formula  space group  case  theory  remark  result
melt-quenched amorphous InGaZnO4 (quench rate 270 K/ps)  -  O atom (neighbours Zn at 2.00 Å (which has 4 O), In at 2.04 Å (5 O), Ga at 2.04 Å (5 O), In at 2.33 Å (5 O); 2.92 Å from the defect) at an O vacancy (charge 0; the missing O was bonded to 2 In and 2 Zn; nearest metals Zn at 1.7 Å, In at 1.9 Å, In at 2.1 Å, Zn at 2.6 Å and Zn at 3.2 Å), 1 eV broadening, energy scale calibrated to ZnO's measured peak  r2SCAN with a full core hole  not checked against measurements; a learned potential made the glass  O K-edge σ_abs at peak 1 of 4 0.60 Mb; O K-edge absorption cross section at the 2nd of 4 peaks 0.64 Mb; O K-edge absorption cross section at the 3rd of 4 peaks 0.94 Mb; σ_abs at the 4th of 4 O K-edge maxima 0.42 Mb
α-cristobalite SiO2(101) bearing 4.9 single silanols per nm², after substitution of 0.6 OH per nm² by F  -  1.63 nm² cell  rev-vdW-DF2//r2SCAN+rVV10  -  E_vac(modified) − E_vac(unmodified), each relative to the potential deep in the slab 0.06 eV
the gas-phase dissociation SiH3(NEt2) → SiH2(NEt2) + H  -  -  B2GP-PLYP-D3(BJ)//ωB97X-D3(BJ)  not checked against measurements  bond cleavage energy at 0 K 3.68 eV
Ti5Si3  P6_3/mcm  0.2 at.% excess Si  RPBE + dilute-defect thermodynamics  the same calculation in r2SCAN missed its lab check on diffusion in compounds; a lower path may exist  Q_eff for basal-plane diffusion via Si vacancies at 300 °C, E_f + E_m 7.31 eV; effective activation energy for diffusion in the basal plane via the Si antisite-vacancy pair at 300 °C (formation + migration) 5.12 eV; effective activation energy for diffusion in the basal plane via the Ti antisite-vacancy pair at 300 °C (formation + migration) 10.17 eV; basal-plane apparent activation energy for diffusion by the Si interstitial mechanism at 300 °C, formation plus migration 4.33 eV; basal-plane apparent activation energy for diffusion by the Ti interstitial mechanism at 300 °C, formation plus migration 6.00 eV
gaseous Y(EtCp)⁻  -  anion of: (ethylcyclopentadienyl)yttrium  ωB97M-V//ωB97X-D3(BJ)  -  lowest-energy spin multiplicity 2
diamond cubic Si  Fd-3m  Al on Si's site next to S on Si's site, charge 0, spin 1/2, about Cs symmetry, nucleus: Si with 3 Si at 2.32 Å, with the most spin  r2SCAN on HSE06 geometries  the isotropic part lacks core polarization  isotropic ²⁹Si hyperfine parameter A_iso -167 MHz; ²⁹Si dipolar hyperfine coupling T (A∥ = a_iso + 2T) -40.8 MHz
Mo(Si) Σ3 (112)/[1-10] symmetric tilt grain boundary, bcc Mo host with Si at the boundary  -  one solute atom per 0.73 nm²  PBEsol  only its sign in r2SCAN was checked against measurements  ΔW_sep per solute atom (Rice-Wang), solute at the most stable site of either fracture surface, negative for embrittlement -1.16 eV
SiH2Cl* dissociation to SiHCl* + H* at the (111) surface of nickel  -  -  optB88-vdW//rev-vdW-DF2  not checked against measurements  Δ_rE for separately adsorbed species -0.18 eV
beta-Ga2O3  C2/m  P_O center, threefold (two tetrahedral Ga neighbors) O site, charge -1, P relaxed off the site, no free-carrier scattering, 1e20 defects/cm³  HSE06 (partly with r2SCAN force constants) + T-matrix and Boltzmann transport  the same calculation in r2SCAN missed its lab check on dopants that give free carriers; the defect's scattering is probably a little low; the longest shear waves are probably too slow  average inverse phonon lifetime due to defects at 1 THz 1.8 ns⁻¹
second transition state in the aqueous oxidation of the Si-Si bond of Si(OH)3-SiH3 (a cluster model of silicon) by H2O2 with HCl  -  3 further explicit waters, etchant at 1 mol/L, its parts already together, multistep oxidation; at this point: H transfer  ωB97M-V/SMD//B3LYP-D4  -  Wiberg bond index (WBI) for the Si-Si bond to the departing group 0.89; IAO atomic charge at the Si centre 1.50 e; net atomic charge of the leaving Si from IAO population analysis 0.30 e
rutile TiO2  -  (110) film strained 50% of the way to the lattice of SnO2, space group Ima2  PBEsol  not checked against measurements; its symmetry isn't settled  strain-induced energy change ΔE from the zero-stress state 88.8 meV per formula unit; avg. in-plane stress (tensile +, compressive −) 11.4 GPa; strain applied to the film plane via the basal-plane lattice parameter (tension positive) 1.91 %; in-plane epitaxial strain applied through c (positive for tension) 4.63 %
formation of CoS⁺ by gas-phase elimination of atomic S from the rearranged molecular ion CoS2⁺  -  -  ωB97M-V//ωB97X-D3(BJ)  not checked against measurements; a ground state's spin is unsure  dissociation energy at 0 K 4.05 eV
Ru(0001), with a quarter layer of O in hcp hollows (2×2)  -  Zr atom (bonded to 4 Cl, and to O and Ru of the surface) of intact adsorbed ZrCl4, coverage 0.99 per nm²  r2SCAN+rVV10  -  min. Zr-Cl bond distance 2.35 Å; longest Zr–Cl bond 2.55 Å; Zr–O(surf) bond length 2.02 Å; Zr–Ru(surf) bond length 2.74 Å; height relative to the topmost heavy atom of the surface before adsorption 1.5 Å
unmodified Cu2O (111) surface  -  ordered monolayer of the carboxylic acid C7H5F9O2 (R-COOH → RCOO* + H*, R = 1H,1H,2H,2H-perfluorohexyl, H* on a surface anion)  BEEF-vdW on rev-vdW-DF2 geometries  this kind of calculation missed its lab check; a non-stoichiometric surface may be more stable; at one density or more, protons moved, so the layer isn't quite the equation's product; at one density or more, includes a rearrangement of the surface  most favourable monolayer density in terms of energy per molecule (of 1.61, 2.15 and 3.23) 1.61 molecules/nm²
BPSG with an atomic ratio B:P:Si = 3:2:14 (modeled as Si28B6P4O75)  -  reaction B-O + NH3 → B-NH2 + H-O of one molecule with one B-O bond, at one 1.37 Å bond picked for a low transition state, with the attacked B bonded to 3 O, and the leaving O to 1 B and 1 Si at an angle of 144° to the bond  PBE0-D3(BJ) on r2SCAN+rVV10 geometries  not checked against measurements; the glass is a bond-switching model  insertion energy of the intact molecule from the gas phase to a site beside the bond in the empty glass -0.52 eV
SiO2 on Si(001) under 1.5% biaxial tension  -  O atom (bonded to 2 Si at 1.62 to 1.69 Å with an angle of 120°; 3.3 Å from the defect's centre; 0.5 Å into the Si from the interface) at a Si dangling bond (backed by three Si, a model of the Pb1 centre) (charge +1; 1.4 Å into the Si from the interface) in a stack  r2SCAN ΔSCF on HSE06 geometries  atoms' shifts narrowly missed their lab check; one small model of the interface; includes this model's interface dipole  O 1s core-electron binding energy shift (ΔCEBE), zeroed at the interior average of the amorphous SiO2 film without the defect -1.17 eV